When EtSH adsorbed on bare θ-TaN(0001), ending in Ta (molecular adsorption, coverage 1.12 nm⁻²) is calculated with vdW-DF2 (remark: the surface is metastable, as it has a lower form; at best metastable, as a reacted form is lower in r2SCAN+rVV10), the shortest S-Ta bond length between adsorbate and surface is 2.54 Å.